Calculated properties

SevenNet-0 (machine-learned potential) run on cubic F6SnSr (No. 225) finished: compression modulus = 52 GPa
DFT-HSE06 run on Cu3Ga (Fm-3m) finished: ΔH_f = -0.12 eV per atom
DFT-PBEsol run on K2HfNbO6 (Fm-3m) finished: Poisson's ratio from the Hill-averaged bulk and shear moduli = 0.259, longitudinal sound velocity v_l (polycrystalline) = 7.351 km s⁻¹, transverse elastic wave velocity in the polycrystal = 4.191 km s⁻¹, Debye temperature from elastic constants = 584.7 K
WC run on trigonal Co2LaPb2Zr (No. 164) finished: computed VBM–CBM gap = 0.00 eV
r²SCAN+rVV10 run on trigonal S2Se4Sn2Zr (No. 164), with the lattice vectors of Sn2TiS2Se4 (remark: without LO-TO splitting) finished: highest Γ-point phonon frequency = 336 cm-1
PET-OMat-S (machine-learned potential) run on monoclinic Co3Fe2Mn (No. 10) finished: volume = 10.4 Å³ per atom
DFT-r2SCAN run on HfTi4ZrN6 (P4/mmm) finished: density of electronic states g(E) within roughly 0.4 eV on either side of the Fermi level = 0.377 states/eV per atom
DFT-HSE06 run on CuHg2GaS4 (I-4), on the lattice of CuHg2GaSe4 finished: computed minimum vertical band gap = 0.572 eV
PET-MAD-S 1.6+D3(BJ) (machine-learned potential) run on orthorhombic Al3AsP2 (No. 44), under biaxial strain of +1% in the (100) plane finished: volume = 21.3 Å³ per atom
DFT-PBEsol run on monoclinic ordered Si0.75Ge0.25 (No. 12) finished: computed minimum vertical band gap = 0.503 eV
DFT-PBEsol run on RuSbAs (Pmn21) (remark: doubtful: the gap is so narrow that the bands may be inverted) finished: hole effective mass (harmonic mean over directions) = 0.506 m_0
LAK run on tetragonal GeNi2PY (No. 107), with the lattice vectors of YRu2GeP finished: density of electronic states g(E) within roughly 0.2 eV on either side of the Fermi level = 0.438 states/eV per atom